Computed values

KYIn2Cl6 (R3), +4.5% shear strain between [1-100] and [0001]
functional: HSE06
theoretical minimum direct band gap: 4.757 eV
E(ε) − E(0): 1.193 meV atom⁻¹
shear stress τ: 0.235 GPa